SrBi3CuS6 in Pmc21; r²SCAN; 6s-projected electron count per Bi site in the occupied bands 1.9; VBM-referenced center of mass of the occupied Bi 6s partial DOS -10.73 eV; 6p-projected electron count per Bi site in the occupied bands 2.2; 3d-projected electron count per Cu site in the occupied bands 9.8; VBM-referenced center of mass of the occupied Cu 3d partial DOS -1.52 eV; 3p-projected electron count per S site in the occupied bands 4.8
TlAgBaF6 (thallium silver barium fluoride) in P312; r²SCAN; 6s-projected electron count per Tl site in the occupied bands 0.6; VBM-referenced center of mass of the occupied Tl 6s partial DOS -6.48 eV; 6p-projected electron count per Tl site in the occupied bands 0.5; VBM-referenced center of mass of the occupied Tl 6p partial DOS -4.47 eV; 4d-projected electron count per Ag site in the occupied bands 10; VBM-referenced center of mass of the occupied Ag 4d partial DOS -0.60 eV